Computed values

Calculations on AgBaPO4 in No. 113 with r2SCAN yield a ΔH_f of -2.28 eV/atom.
With rSCAN, we obtain for GaNiPdHf in No. 216 (remark: doubtful: it includes the strain energy of another functional's geometry) a ΔH_f of -0.62 eV/atom.
With PET-OMat-S (machine-learned potential), we obtain for BeHg2SSe2 in P3m1 a ΔH_f of -0.04 eV/atom.
With PBEsol, we obtain for Zn2SeTe in No. 160 (R3m order with 12% unlike pairs) a ΔH_f of -0.51 eV/atom.
Calculations on Zn2Hg4CdMgTe8 in No. 8 with r2SCAN yield a ΔH_f of -0.41 eV/atom.
With r2SCAN, we obtain for Sc4In2AlN7 in I4mm a ΔH_f of -1.37 eV/atom.
With SevenNet-l3i5 (machine-learned potential), we obtain for TiTe3Se in No. 40 a ΔH_f of -0.54 eV/atom.
With HSE06, we obtain for TiZr2TaN2 in No. 38 (remark: doubtful: it includes the strain energy of another functional's geometry) a ΔH_f of -1.27 eV/atom.
Calculations on gadolinium dicarbide (GdC2) in No. 15 with PBEsol yield a ΔH_f of -0.21 eV/atom. Experiment gives GdC2 (I4/mmm) a formation enthalpy of -101.2 kJ/mol (298 K, solid-state galvanic cell).
With PBEsol, we obtain for Y2P in P4/nmm a ΔH_f of -1.00 eV/atom.
Calculations on TiZrTaSe6 in P3m1 with r2SCAN (remark: doubtful: it includes the strain energy of another functional's geometry) yield a ΔH_f of -1.23 eV/atom.
Calculations on HfSc6GeN in No. 216 with r2SCAN (remark: doubtful: it includes the strain energy of another functional's geometry) yield a ΔH_f of -0.57 eV/atom.
Calculations on Al2AgPd6 in No. 69 with MS-B86bl (remark: doubtful: it includes the strain energy of another functional's geometry) yield a ΔH_f of -0.57 eV/atom.
Calculations on VZr3S2Se6 in No. 156 with PET-OMat-S (machine-learned potential) (remark: doubtful: it includes the strain energy of another functional's geometry) yield a ΔH_f of -1.17 eV/atom.
With PBEsol, we obtain for NiPtFeTi in No. 99 a ΔH_f of -0.40 eV/atom.
Calculations on PdMoSi in No. 62 with AM05 (remark: doubtful: it includes the strain energy of another functional's geometry) yield a ΔH_f of -0.47 eV/atom.
With vdW-DF-C09, we obtain for PtHf2Zr2Se10 in No. 156 (remark: doubtful: it includes the strain energy of another functional's geometry) a ΔH_f of -1.19 eV/atom.
Calculations on CaBiO3 in R-3 with SevenNet-l3i5+D3(BJ) (machine-learned potential) yield a ΔH_f of -1.92 eV/atom.
With r2SCAN, we obtain for Ag5Sr in No. 216 a ΔH_f of -0.14 eV/atom.
With PBEsol, we obtain for PdIr4Sc5 in No. 123 a ΔH_f of -1.00 eV/atom.
Calculations on AlZn2Pt in No. 194 with optB86b-vdW yield a ΔH_f of -0.51 eV/atom.
Calculations on AlCu4Lu5 in No. 123 with PET-OMat-S (machine-learned potential) yield a ΔH_f of -0.32 eV/atom.
With MACE-MPA-0 (machine-learned potential), we obtain for YZr2Au4Zn in R-3m a ΔH_f of -0.53 eV/atom.
Calculations on KCsTeSe in No. 156 with PET-OMat-S (machine-learned potential) yield a ΔH_f of -0.92 eV/atom.
With SCAN+rVV10, we obtain for AgMo3 in No. 223 (remark: doubtful: it includes the strain energy of another functional's geometry) a ΔH_f of 0.43 eV/atom.
With RPA@r²SCAN, we obtain for TiTaAl in P63/mmc a ΔH_f of -0.30 eV/atom.
Calculations on Ir7Ge2Si2 in No. 156 with PBEsol yield a ΔH_f of -0.14 eV/atom.
Calculations on In2Au2Sr in No. 129 with r2SCAN yield a ΔH_f of -0.62 eV/atom.
With MACE-MPA-0 (machine-learned potential), we obtain for Ba2IrZnSe6 in Fm-3m a ΔH_f of -0.80 eV/atom.
With PBEsol, we obtain for BiSn2SbTe5 in No. 1 (P1 order with 67% unlike pairs) a ΔH_f of -0.18 eV/atom.
With MS-PBEl, we obtain for Pb4Au3SrBaAs in No. 25 a ΔH_f of -0.44 eV/atom.
With PET-OMat-S (machine-learned potential), we obtain for GeSi4C4Sn in No. 82 a ΔH_f of 0.17 eV/atom.